DFT results

Task: estimate the CHGNet 0.3.0 (machine-learned potential) result for RbC8 (rubidium graphite) (space group P6/mmm) (+3% isotropic strain within the (0001) plane) (remark: doubtful: it relaxed to a cell whose proportions differ from the given one's by over 8%).
Answer: volume 15.7 Å³/atom

Task: estimate the PBEsol result for AlInCu2Se4 (space group I-4) (remark: doubtful: the gap is so narrow that the bands may be inverted).
Answer: mean electron mass 0.04 m_e